Relaxed structures from a DFT study of the etch step (*NH)SiF2(CH3) + HF(g) + NH3(g) → *NH2 + NH3(g) + SiF3(CH3)(g) (HF breaking the last Si-N back bond, with NH3 as the proton's relay) on α-cristobalite SiO2(101) with 4.9 single silanols per nm²

They can include metastable forms, forms that only their symmetry keeps from distorting, and reference structures, such as a clean host or a free molecule. Many lattices were held, and may come from another functional. Learned potentials proposed many of the starting structures, and made any amorphous part.

A slab (1 C, 3 F, 23 H, 2 N, 63 O and 33 Si atoms), relaxed in r2SCAN+rVV10 with the first 40 atoms held:
125
Lattice="12.8567 0 0 -2.0524 12.6918 0 0 0 27.5" pbc="T T F"
H 7.08 2.814 6
H 3.353 5.987 6
H -0.375 9.16 6
H 8.755 12.333 6
H 1.73 0.184 6.474
H 10.859 3.357 6.474
H 7.132 6.53 6.474
H 3.405 9.703 6.474
O 5.86 1.102 7.332
O 2.133 4.275 7.332
O 11.262 7.448 7.332
O 7.535 10.621 7.332
Si 6.589 2.542 7.355
Si 2.862 5.715 7.355
Si -0.866 8.888 7.355
Si 8.264 12.061 7.355
Si 2.254 0.295 7.843
O 9.267 0.518 7.773
Si 11.383 3.467 7.843
O 5.539 3.691 7.773
Si 7.656 6.64 7.843
O 1.812 6.864 7.773
Si 3.929 9.813 7.843
O 10.941 10.037 7.773
O 0 2.816 7.898
O 9.129 5.989 7.898
O 5.402 9.162 7.898
O 1.675 12.335 7.898
Si 5.232 0.017 8.345
O 2.383 1.84 8.29
Si 1.505 3.19 8.345
O 11.512 5.013 8.29
Si 10.634 6.363 8.345
O 7.785 8.186 8.29
Si 6.907 9.536 8.345
O 4.058 11.358 8.29
O 7.806 2.577 8.414
O 4.078 5.75 8.414
O 0.351 8.923 8.414
O 9.481 12.096 8.414
Si 9.107 1.722 8.85
Si 10.776 11.235 8.848
O 10.411 2.674 8.867
Si 5.377 4.892 8.853
O 6.681 5.846 8.866
Si 1.652 8.066 8.854
O 2.953 9.025 8.865
O -0.775 12.189 8.868
O 5.242 0.643 9.832
O 1.505 3.835 9.825
O 10.686 7.001 9.821
O 6.941 10.186 9.823
O 5.168 4.318 10.347
O 10.536 10.633 10.326
O 8.932 1.152 10.356
O 1.484 7.495 10.356
O 9.249 5.332 11.246
O 5.533 8.5 11.239
Si 4.621 0.427 11.304
O 0.14 2.165 11.308
Si 0.886 3.608 11.296
Si 10.035 6.746 11.268
Si 6.309 9.919 11.278
O 1.765 11.714 11.328
O 9.002 7.949 11.58
O 3.622 1.642 11.655
O -0.145 4.794 11.658
O 5.291 11.116 11.652
Si 11.083 10.81 11.837
Si 9.436 1.364 11.877
Si 5.708 4.511 11.864
Si 1.984 7.696 11.885
O 7.177 3.866 12.022
O -0.302 10.168 11.967
O 10.904 0.733 12.128
O 3.462 7.089 12.11
O 5.848 6.076 12.246
O -1.63 12.378 12.201
O 9.546 2.915 12.304
O 2.093 9.261 12.286
O 5.831 0.455 12.379
Si 12.465 1.067 12.37
O 2.082 3.65 12.378
Si 8.698 4.298 12.369
O 11.192 6.787 12.393
Si 5.01 7.45 12.367
O 7.479 9.938 12.397
Si 1.204 10.606 12.366
Si 8.787 9.049 12.747
Si 3.385 2.787 12.782
Si -0.34 5.942 12.799
O 0.948 6.917 12.843
O 10.063 10.046 12.841
Si 5.07 12.261 12.774
O 8.411 0.565 12.854
O 4.682 3.752 12.858
O 8.9 5.032 13.796
O 5.232 8.127 13.837
O 1.291 11.279 13.841
O -0.218 1.624 13.895
H 0.681 1.837 14.19
O 2.992 2.132 14.213
H 8.761 7.386 14.245
H 6.138 8.073 14.175
O 8.448 8.298 14.153
O -0.518 5.313 14.277
H 5.037 10.507 14.274
N 4.818 11.504 14.285
H 11.452 5.02 14.511
H 3.605 1.493 14.599
H 8.894 4.433 14.598
H 1.471 10.719 14.602
H 9.565 0.69 14.776
H 11.047 1.396 14.973
F 5.175 0.613 15.294
N 10.123 1.272 15.399
H 9.542 2.433 15.581
F 9.046 3.416 15.748
Si 4.003 12.027 15.674
F 2.977 10.889 16.128
H 10.245 0.777 16.275
H 7.652 0.704 16.901
C 5.031 12.486 17.119
H 5.731 11.688 17.379
H 4.407 12.688 17.993

A slab (1 C, 3 F, 23 H, 2 N, 63 O and 33 Si atoms), relaxed in r2SCAN+rVV10 with the first 40 atoms held:
125
Lattice="12.8567 0 0 -2.0524 12.6918 0 0 0 27.5" pbc="T T F"
H 7.08 2.814 6
H 3.353 5.987 6
H -0.375 9.16 6
H 8.755 12.333 6
H 1.73 0.184 6.474
H 10.859 3.357 6.474
H 7.132 6.53 6.474
H 3.405 9.703 6.474
O 5.86 1.102 7.332
O 2.133 4.275 7.332
O 11.262 7.448 7.332
O 7.535 10.621 7.332
Si 6.589 2.542 7.355
Si 2.862 5.715 7.355
Si -0.866 8.888 7.355
Si 8.264 12.061 7.355
Si 2.254 0.295 7.843
O 9.267 0.518 7.773
Si 11.383 3.467 7.843
O 5.539 3.691 7.773
Si 7.656 6.64 7.843
O 1.812 6.864 7.773
Si 3.929 9.813 7.843
O 10.941 10.037 7.773
O 0 2.816 7.898
O 9.129 5.989 7.898
O 5.402 9.162 7.898
O 1.675 12.335 7.898
Si 5.232 0.017 8.345
O 2.383 1.84 8.29
Si 1.505 3.19 8.345
O 11.512 5.013 8.29
Si 10.634 6.363 8.345
O 7.785 8.186 8.29
Si 6.907 9.536 8.345
O 4.058 11.358 8.29
O 7.806 2.577 8.414
O 4.078 5.75 8.414
O 0.351 8.923 8.414
O 9.481 12.096 8.414
Si 9.105 1.722 8.836
Si 5.377 4.892 8.849
Si 10.777 11.236 8.844
O 10.409 2.676 8.869
O 6.684 5.845 8.867
Si 1.653 8.066 8.857
O 2.957 9.02 8.864
O -0.777 12.193 8.869
O 5.25 0.651 9.826
O 1.518 3.791 9.847
O 10.662 6.989 9.834
O 6.957 10.186 9.822
O 8.904 1.121 10.318
O 5.178 4.313 10.342
O 10.548 10.628 10.323
O 1.481 7.503 10.361
Si 4.667 0.409 11.314
Si 0.947 3.594 11.344
Si 10.092 6.754 11.319
O 5.665 8.465 11.29
Si 6.347 9.928 11.288
O 1.851 11.679 11.341
O 0.136 2.191 11.417
O 9.328 5.33 11.367
O 3.657 1.612 11.683
O -0.061 4.808 11.689
O 9.055 7.944 11.683
O 5.285 11.08 11.652
Si 9.46 1.298 11.817
Si 5.745 4.485 11.848
Si -1.688 10.818 11.804
Si 2.047 7.706 11.871
O -0.232 10.153 11.894
O 10.924 0.626 11.988
O 7.218 3.822 11.967
O 3.523 7.065 12.008
O 9.607 2.851 12.238
O -1.551 12.388 12.162
O 5.909 6.041 12.252
O 2.174 9.261 12.28
O 5.894 0.454 12.365
Si 12.449 1.009 12.36
O 2.141 3.596 12.427
Si 8.733 4.207 12.358
O 11.283 6.813 12.404
Si 5.055 7.41 12.366
O 7.557 10.021 12.38
Si 1.253 10.592 12.393
O 8.475 0.504 12.812
Si 3.459 2.744 12.831
Si -0.247 5.964 12.817
Si 8.853 9.125 12.762
O 10.144 10.098 12.844
Si 5.108 12.228 12.796
O 4.748 3.728 12.859
O 1.041 6.927 12.867
O 12.408 1.41 13.95
O 8.879 4.817 13.87
O 5.149 8.046 13.858
O 1.131 11.184 13.872
H 7.834 11.785 14.022
H 6.032 8.169 14.226
O 8.489 8.537 14.241
H 4.499 10.577 14.218
O 3.17 2.114 14.287
O -0.448 5.346 14.301
N 4.936 11.493 14.307
H 0.4 1.603 14.371
H 11.56 4.925 14.467
H 1.84 11.234 14.548
H 8.432 4.325 14.567
H 9.009 7.789 14.553
H 10.871 0.232 14.739
H 3.896 1.661 14.747
N 8.057 12.25 14.905
H 9.213 0.041 15.23
F 5.533 0.99 15.516
F 7.866 0.687 15.632
H 8.356 11.551 15.581
Si 4.374 12.33 15.747
F 2.936 11.395 15.772
H 5.891 11.401 17.455
C 4.879 11.82 17.464
H 4.205 11.086 17.903
H 6.97 0.008 18.114

A slab (1 C, 3 F, 23 H, 2 N, 63 O and 33 Si atoms), relaxed in r2SCAN+rVV10 with the first 40 atoms held:
125
Lattice="12.8567 0 0 -2.0524 12.6918 0 0 0 27.5" pbc="T T F"
H 7.08 2.814 6
H 3.353 5.987 6
H -0.375 9.16 6
H 8.755 12.333 6
H 1.73 0.184 6.474
H 10.859 3.357 6.474
H 7.132 6.53 6.474
H 3.405 9.703 6.474
O 5.86 1.102 7.332
O 2.133 4.275 7.332
O 11.262 7.448 7.332
O 7.535 10.621 7.332
Si 6.589 2.542 7.355
Si 2.862 5.715 7.355
Si -0.866 8.888 7.355
Si 8.264 12.061 7.355
Si 2.254 0.295 7.843
O 9.267 0.518 7.773
Si 11.383 3.467 7.843
O 5.539 3.691 7.773
Si 7.656 6.64 7.843
O 1.812 6.864 7.773
Si 3.929 9.813 7.843
O 10.941 10.037 7.773
O 0 2.816 7.898
O 9.129 5.989 7.898
O 5.402 9.162 7.898
O 1.675 12.335 7.898
Si 5.232 0.017 8.345
O 2.383 1.84 8.29
Si 1.505 3.19 8.345
O 11.512 5.013 8.29
Si 10.634 6.363 8.345
O 7.785 8.186 8.29
Si 6.907 9.536 8.345
O 4.058 11.358 8.29
O 7.806 2.577 8.414
O 4.078 5.75 8.414
O 0.351 8.923 8.414
O 9.481 12.096 8.414
Si 9.11 1.722 8.849
Si 5.373 4.891 8.849
Si 10.777 11.238 8.843
O 10.407 2.683 8.866
O 6.682 5.842 8.868
Si 1.652 8.066 8.855
O 2.957 9.02 8.864
O -0.774 12.19 8.868
O 5.251 0.64 9.834
O 1.536 3.831 9.823
O 10.647 6.97 9.846
O 6.947 10.177 9.825
O 5.135 4.304 10.332
O 10.534 10.649 10.326
O 8.974 1.137 10.351
O 1.466 7.502 10.355
O 0.115 2.148 11.243
Si 4.636 0.378 11.305
Si 0.906 3.566 11.28
O 9.26 5.317 11.348
Si 10.065 6.719 11.329
O 5.6 8.443 11.251
Si 6.305 9.896 11.273
O 1.822 11.645 11.302
O -0.12 4.756 11.645
O 5.249 11.058 11.634
O 3.619 1.575 11.671
O 9.041 7.921 11.706
Si 5.688 4.459 11.843
Si -1.723 10.841 11.815
Si 9.462 1.32 11.882
O 7.158 3.795 11.94
Si 1.996 7.687 11.878
O -0.275 10.16 11.913
O 3.475 7.055 12.034
O 10.936 0.71 12.176
O -1.577 12.401 12.198
O 9.534 2.87 12.322
O 5.854 6.016 12.251
Si 5.014 7.393 12.348
O 2.119 9.239 12.307
O 5.844 0.411 12.386
Si 12.503 1.082 12.37
O 2.074 3.564 12.391
Si 8.653 4.226 12.373
O 11.246 6.756 12.427
O 7.497 9.965 12.382
Si 1.221 10.587 12.385
O 8.454 0.465 12.81
Si 3.391 2.715 12.804
O 4.679 3.7 12.847
Si -0.289 5.886 12.801
O 0.977 6.889 12.839
Si 8.824 9.118 12.756
O 10.092 10.115 12.834
Si 5.081 12.211 12.772
O 8.715 4.913 13.847
O 5.163 8.053 13.83
O 1.154 11.239 13.844
O -0.115 1.705 13.856
H 0.803 1.699 14.174
O 3.024 2.084 14.245
H 6.042 8.013 14.225
H 4.555 10.486 14.174
H 8.012 11.973 14.209
H -0.393 4.255 14.323
O -0.497 5.209 14.254
O 8.48 8.579 14.268
N 4.936 11.426 14.29
H 8.532 4.349 14.603
H 9.027 7.863 14.61
H 1.823 11.112 14.552
H 3.677 1.522 14.695
H 6.488 11.379 14.723
N 7.559 11.504 14.995
H 8.007 10.601 15.162
F 5.084 0.679 15.478
F 7.436 0.761 15.532
F 2.971 11.037 15.712
Si 4.202 12.248 15.715
H 7.606 12.108 15.813
H 5.064 10.726 17.45
C 4.725 11.768 17.44
H 5.508 12.404 17.854
H 3.862 11.799 18.11

A slab (1 C, 3 F, 23 H, 2 N, 63 O and 33 Si atoms), relaxed in r2SCAN+rVV10 with the first 40 atoms held:
125
Lattice="12.8567 0 0 -2.0524 12.6918 0 0 0 27.5" pbc="T T F"
H 7.08 2.814 6
H 3.353 5.987 6
H -0.375 9.16 6
H 8.755 12.333 6
H 1.73 0.184 6.474
H 10.859 3.357 6.474
H 7.132 6.53 6.474
H 3.405 9.703 6.474
O 5.86 1.102 7.332
O 2.133 4.275 7.332
O 11.262 7.448 7.332
O 7.535 10.621 7.332
Si 6.589 2.542 7.355
Si 2.862 5.715 7.355
Si -0.866 8.888 7.355
Si 8.264 12.061 7.355
Si 2.254 0.295 7.843
O 9.267 0.518 7.773
Si 11.383 3.467 7.843
O 5.539 3.691 7.773
Si 7.656 6.64 7.843
O 1.812 6.864 7.773
Si 3.929 9.813 7.843
O 10.941 10.037 7.773
O 0 2.816 7.898
O 9.129 5.989 7.898
O 5.402 9.162 7.898
O 1.675 12.335 7.898
Si 5.232 0.017 8.345
O 2.383 1.84 8.29
Si 1.505 3.19 8.345
O 11.512 5.013 8.29
Si 10.634 6.363 8.345
O 7.785 8.186 8.29
Si 6.907 9.536 8.345
O 4.058 11.358 8.29
O 7.806 2.577 8.414
O 4.078 5.75 8.414
O 0.351 8.923 8.414
O 9.481 12.096 8.414
Si 9.111 1.724 8.847
Si 10.776 11.237 8.847
O 10.408 2.682 8.866
Si 5.373 4.892 8.85
O 6.682 5.841 8.867
Si 1.652 8.066 8.855
O 2.955 9.021 8.865
O -0.773 12.187 8.867
O 1.535 3.844 9.815
O 10.668 6.97 9.842
O 6.941 10.175 9.827
O 5.254 0.616 9.851
O 5.135 4.31 10.336
O 10.518 10.655 10.33
O 8.962 1.152 10.352
O 1.469 7.499 10.354
O 0.144 2.128 11.222
O 5.562 8.437 11.224
Si 4.608 0.354 11.31
Si 0.898 3.564 11.265
O 9.238 5.317 11.305
Si 10.054 6.716 11.309
Si 6.303 9.872 11.271
O 1.77 11.637 11.29
O -0.145 4.739 11.631
O 5.252 11.044 11.649
O 3.621 1.572 11.68
O 9.034 7.925 11.652
Si 11.091 10.828 11.833
Si 9.465 1.343 11.878
Si 5.676 4.468 11.853
Si 1.973 7.681 11.885
O -0.316 10.141 11.924
O 7.145 3.805 11.962
O 10.937 0.739 12.144
O 3.454 7.06 12.071
O -1.602 12.386 12.225
O 9.526 2.892 12.327
O 5.832 6.025 12.265
O 2.086 9.236 12.312
O 5.794 0.333 12.432
Si 12.502 1.086 12.363
O 2.075 3.588 12.366
Si 8.646 4.247 12.36
O 11.214 6.726 12.43
Si 4.998 7.406 12.352
O 7.47 9.915 12.393
Si 1.177 10.576 12.378
Si 5.101 12.228 12.74
O 8.435 0.5 12.796
Si 3.372 2.726 12.797
Si -0.313 5.864 12.794
O 0.944 6.88 12.831
Si 8.801 9.072 12.762
O 10.054 10.09 12.841
O 4.668 3.699 12.851
O -0.12 1.749 13.832
O 8.73 4.973 13.817
O 5.179 8.103 13.816
O 1.13 11.246 13.833
H 0.795 1.745 14.159
O 2.964 2.105 14.231
O -0.491 5.172 14.243
H 6.073 8.082 14.183
O 8.469 8.415 14.22
H 4.657 10.486 14.231
H -0.451 4.21 14.286
N 5.001 11.445 14.326
H 8.915 7.587 14.434
H 1.784 11.073 14.538
H 8.168 11.854 14.506
H 8.562 4.429 14.591
H 3.584 1.514 14.689
H 6.029 11.374 14.683
N 7.622 11.402 15.235
F 7.181 0.894 15.415
H 8.064 10.507 15.429
F 4.861 0.608 15.494
F 3.02 10.986 15.655
Si 4.093 12.317 15.727
H 7.705 11.979 16.066
H 5.105 10.949 17.493
C 4.641 11.94 17.454
H 5.343 12.674 17.85
H 3.769 11.89 18.112

A slab (1 C, 3 F, 23 H, 2 N, 63 O and 33 Si atoms), relaxed in r2SCAN+rVV10 with the first 40 atoms held:
125
Lattice="12.8567 0 0 -2.0524 12.6918 0 0 0 27.5" pbc="T T F"
H 7.08 2.814 6
H 3.353 5.987 6
H -0.375 9.16 6
H 8.755 12.333 6
H 1.73 0.184 6.474
H 10.859 3.357 6.474
H 7.132 6.53 6.474
H 3.405 9.703 6.474
O 5.86 1.102 7.332
O 2.133 4.275 7.332
O 11.262 7.448 7.332
O 7.535 10.621 7.332
Si 6.589 2.542 7.355
Si 2.862 5.715 7.355
Si -0.866 8.888 7.355
Si 8.264 12.061 7.355
Si 2.254 0.295 7.843
O 9.267 0.518 7.773
Si 11.383 3.467 7.843
O 5.539 3.691 7.773
Si 7.656 6.64 7.843
O 1.812 6.864 7.773
Si 3.929 9.813 7.843
O 10.941 10.037 7.773
O 0 2.816 7.898
O 9.129 5.989 7.898
O 5.402 9.162 7.898
O 1.675 12.335 7.898
Si 5.232 0.017 8.345
O 2.383 1.84 8.29
Si 1.505 3.19 8.345
O 11.512 5.013 8.29
Si 10.634 6.363 8.345
O 7.785 8.186 8.29
Si 6.907 9.536 8.345
O 4.058 11.358 8.29
O 7.806 2.577 8.414
O 4.078 5.75 8.414
O 0.351 8.923 8.414
O 9.481 12.096 8.414
Si 9.112 1.724 8.842
Si 10.774 11.237 8.845
O 10.41 2.682 8.867
Si 5.373 4.891 8.851
O 6.682 5.842 8.867
Si 1.652 8.063 8.855
O 2.952 9.025 8.866
O -0.772 12.184 8.87
O 1.561 3.853 9.812
O 10.69 6.975 9.837
O 6.92 10.185 9.83
O 5.218 0.609 9.852
O 8.967 1.142 10.341
O 5.152 4.302 10.338
O 1.492 7.463 10.345
O 10.495 10.655 10.322
O 0.317 2.063 11.23
Si 0.989 3.537 11.282
O 9.333 5.273 11.306
Si 10.115 6.687 11.313
O 5.634 8.423 11.257
Si 6.355 9.866 11.305
Si 4.693 0.371 11.362
O 1.901 11.636 11.479
O -0.106 4.654 11.681
O 9.073 7.865 11.682
O -0.252 10.077 11.747
Si 9.564 1.313 11.833
O 3.682 1.55 11.789
Si 5.756 4.455 11.832
Si -1.705 10.771 11.795
O 5.299 10.997 11.782
O 7.222 3.776 11.89
Si 2.031 7.624 11.866
O 11.049 0.713 12.002
O 3.521 7.017 12.031
O 5.92 6.008 12.245
O -1.515 12.315 12.233
Si 12.599 1.024 12.331
O 9.612 2.853 12.308
Si 8.715 4.198 12.338
O 2.125 9.177 12.294
O 5.975 0.438 12.358
O 2.178 3.603 12.366
O 11.297 6.706 12.41
Si 5.057 7.371 12.355
O 7.573 9.913 12.373
Si 1.183 10.489 12.377
O 8.614 0.434 12.791
Si -0.253 5.822 12.805
O 1.028 6.804 12.825
Si 8.873 9.039 12.767
O 10.165 10.01 12.833
Si 5.208 12.265 12.784
Si 3.467 2.757 12.856
O 4.782 3.699 12.873
O -0.121 1.672 13.82
O 8.758 4.896 13.81
O 5.198 8.023 13.841
O 0.892 10.936 13.894
H 0.767 1.684 14.208
H 6.094 8.06 14.199
O 8.521 8.413 14.235
O 3.082 2.218 14.329
H -0.526 4.219 14.321
O -0.445 5.177 14.275
H 1.488 11.543 14.35
H 8.228 11.788 14.336
H 8.958 7.584 14.462
N 5.043 11.775 14.466
H 8.48 4.353 14.553
H 4.557 10.883 14.56
H 6.014 11.631 14.845
F 7.109 1.541 14.906
F 2.753 12.543 14.885
H 3.764 2.045 14.998
N 7.844 11.471 15.223
H 8.188 10.524 15.363
Si 6.12 0.486 15.624
H 8.274 12.049 15.939
F 5.162 1.702 16.222
H 5.711 12.259 17.204
C 4.624 12.368 17.186
H 4.202 11.36 17.256
H 6.36 0.238 18.066

A slab (1 C, 3 F, 23 H, 2 N, 63 O and 33 Si atoms), relaxed in r2SCAN+rVV10 with the first 40 atoms held:
125
Lattice="12.8567 0 0 -2.0524 12.6918 0 0 0 27.5" pbc="T T F"
H 7.08 2.814 6
H 3.353 5.987 6
H -0.375 9.16 6
H 8.755 12.333 6
H 1.73 0.184 6.474
H 10.859 3.357 6.474
H 7.132 6.53 6.474
H 3.405 9.703 6.474
O 5.86 1.102 7.332
O 2.133 4.275 7.332
O 11.262 7.448 7.332
O 7.535 10.621 7.332
Si 6.589 2.542 7.355
Si 2.862 5.715 7.355
Si -0.866 8.888 7.355
Si 8.264 12.061 7.355
Si 2.254 0.295 7.843
O 9.267 0.518 7.773
Si 11.383 3.467 7.843
O 5.539 3.691 7.773
Si 7.656 6.64 7.843
O 1.812 6.864 7.773
Si 3.929 9.813 7.843
O 10.941 10.037 7.773
O 0 2.816 7.898
O 9.129 5.989 7.898
O 5.402 9.162 7.898
O 1.675 12.335 7.898
Si 5.232 0.017 8.345
O 2.383 1.84 8.29
Si 1.505 3.19 8.345
O 11.512 5.013 8.29
Si 10.634 6.363 8.345
O 7.785 8.186 8.29
Si 6.907 9.536 8.345
O 4.058 11.358 8.29
O 7.806 2.577 8.414
O 4.078 5.75 8.414
O 0.351 8.923 8.414
O 9.481 12.096 8.414
Si 9.109 1.722 8.846
Si 5.374 4.892 8.845
Si 10.776 11.237 8.848
O 10.409 2.68 8.866
O 6.683 5.841 8.868
Si 1.652 8.065 8.853
O 2.954 9.023 8.865
O -0.774 12.189 8.868
O 5.248 0.622 9.85
O 1.532 3.833 9.822
O 10.681 6.979 9.837
O 6.937 10.176 9.826
O 8.938 1.149 10.344
O 5.141 4.3 10.329
O 1.477 7.479 10.347
O 10.531 10.654 10.334
Si 4.635 0.361 11.322
O 0.166 2.115 11.253
Si 0.912 3.554 11.28
O 9.264 5.316 11.289
Si 10.068 6.721 11.302
O 5.553 8.483 11.262
Si 6.303 9.917 11.285
O 1.764 11.66 11.312
O 9.04 7.919 11.648
O 3.639 1.578 11.709
O -0.132 4.727 11.654
O 5.283 11.105 11.655
Si 5.708 4.494 11.829
Si 11.101 10.812 11.84
Si 9.456 1.338 11.863
O 7.166 3.808 11.947
Si 1.994 7.676 11.872
O -0.307 10.12 11.937
O 10.927 0.706 12.08
O 3.47 7.047 12.067
O 5.874 6.052 12.21
O -1.6 12.37 12.243
O 9.565 2.895 12.291
Si 8.672 4.24 12.334
O 2.101 9.236 12.27
O 5.793 0.318 12.449
Si 12.478 1.057 12.356
O 2.098 3.58 12.375
O 11.228 6.72 12.425
Si 5.011 7.415 12.359
O 7.494 9.934 12.387
Si 1.188 10.568 12.367
O 8.432 0.554 12.82
Si 3.426 2.758 12.792
Si -0.291 5.874 12.797
O 0.964 6.887 12.83
Si 8.804 9.067 12.758
O 10.074 10.063 12.846
Si 5.116 12.232 12.825
O 4.695 3.757 12.853
O -0.229 1.703 13.847
O 8.758 4.954 13.801
O 5.169 8.024 13.857
O 1.126 11.133 13.874
H 0.668 1.727 14.208
O 3.151 2.089 14.249
H 6.073 8.156 14.173
O 8.464 8.399 14.21
H 1.715 11.808 14.226
H 12.134 4.293 14.299
O -0.415 5.204 14.265
H 8.206 11.82 14.26
H 8.885 7.552 14.4
N 5.05 11.628 14.411
H 8.406 4.452 14.542
H 4.475 10.81 14.578
F 6.585 1.827 14.801
H 5.982 11.492 14.823
H 3.513 2.504 15.039
N 7.989 11.57 15.222
H 8.386 10.646 15.371
F 4.792 0.024 15.53
H 8.526 12.211 15.799
Si 5.894 1.063 16
F 4.97 2.215 16.627
H 5.865 12.678 16.838
C 7.042 0.459 17.282
H 7.362 1.29 17.915
H 4.486 12.418 17.918

A slab (1 C, 3 F, 23 H, 2 N, 63 O and 33 Si atoms), relaxed in r2SCAN+rVV10 with the first 40 atoms held:
125
Lattice="12.8567 0 0 -2.0524 12.6918 0 0 0 27.5" pbc="T T F"
H 7.08 2.814 6
H 3.353 5.987 6
H -0.375 9.16 6
H 8.755 12.333 6
H 1.73 0.184 6.474
H 10.859 3.357 6.474
H 7.132 6.53 6.474
H 3.405 9.703 6.474
O 5.86 1.102 7.332
O 2.133 4.275 7.332
O 11.262 7.448 7.332
O 7.535 10.621 7.332
Si 6.589 2.542 7.355
Si 2.862 5.715 7.355
Si -0.866 8.888 7.355
Si 8.264 12.061 7.355
Si 2.254 0.295 7.843
O 9.267 0.518 7.773
Si 11.383 3.467 7.843
O 5.539 3.691 7.773
Si 7.656 6.64 7.843
O 1.812 6.864 7.773
Si 3.929 9.813 7.843
O 10.941 10.037 7.773
O 0 2.816 7.898
O 9.129 5.989 7.898
O 5.402 9.162 7.898
O 1.675 12.335 7.898
Si 5.232 0.017 8.345
O 2.383 1.84 8.29
Si 1.505 3.19 8.345
O 11.512 5.013 8.29
Si 10.634 6.363 8.345
O 7.785 8.186 8.29
Si 6.907 9.536 8.345
O 4.058 11.358 8.29
O 7.806 2.577 8.414
O 4.078 5.75 8.414
O 0.351 8.923 8.414
O 9.481 12.096 8.414
Si 9.108 1.719 8.848
Si 10.777 11.238 8.84
O 10.408 2.677 8.866
Si 5.377 4.892 8.858
O 6.682 5.846 8.864
Si 1.649 8.065 8.853
O 2.954 9.021 8.866
O -0.774 12.191 8.868
O 5.258 0.657 9.828
O 1.537 3.838 9.821
O 10.674 6.986 9.831
O 6.916 10.171 9.831
O 8.957 1.114 10.343
O 1.442 7.496 10.349
O 10.539 10.641 10.319
O 5.183 4.327 10.359
Si 4.641 0.424 11.299
O 0.105 2.192 11.264
Si 0.895 3.608 11.275
O 9.25 5.377 11.337
Si 10.053 6.778 11.301
Si 6.337 9.938 11.316
O 1.828 11.69 11.302
O 5.596 8.51 11.378
O -0.12 4.807 11.627
O 9.078 8.022 11.618
O 3.613 1.616 11.655
O 5.317 11.136 11.693
Si -1.717 10.858 11.8
Si 9.471 1.359 11.855
Si 5.706 4.52 11.885
Si 2 7.676 11.861
O -0.262 10.183 11.905
O 3.47 7.037 11.984
O 7.174 3.867 12.051
O -1.559 12.428 12.144
O 10.935 0.722 12.15
O 9.577 2.922 12.204
O 5.836 6.072 12.297
O 2.117 9.236 12.275
Si 1.244 10.591 12.34
O 5.844 0.48 12.386
Si 12.499 1.091 12.354
O 2.062 3.614 12.392
Si 8.698 4.274 12.393
O 11.233 6.811 12.407
Si 4.974 7.437 12.436
O 7.557 10.02 12.382
Si 3.384 2.764 12.78
Si -0.316 5.939 12.775
O 0.98 6.899 12.85
Si 8.858 9.123 12.775
Si 5.079 12.292 12.802
O 8.462 0.561 12.855
O 4.672 3.733 12.853
O 10.114 10.17 12.852
O 1.276 11.271 13.81
O -0.124 1.636 13.873
O 8.787 4.804 13.916
O 4.93 8.019 13.93
H 0.803 1.673 14.159
O 2.993 2.11 14.216
H 9.617 5.179 14.232
O -0.657 5.258 14.21
O 8.678 8.455 14.222
H 7.673 12.304 14.159
H 9.025 11.358 14.334
N 4.851 11.616 14.343
H 5.627 8.54 14.371
H -0.16 4.477 14.47
H 5.447 10.796 14.543
H 3.633 1.516 14.631
H 1.606 10.77 14.564
H 7.888 8.755 14.73
N 8.171 11.674 14.801
H 7.517 10.806 15.03
F 6.652 9.71 15.225
F 5.186 0.675 15.398
H 8.422 12.184 15.643
Si 3.964 12.035 15.713
F 2.846 10.932 16.034
H 7.671 0.42 17.157
C 4.954 12.248 17.24
H 5.564 11.354 17.402
H 4.318 12.391 18.117
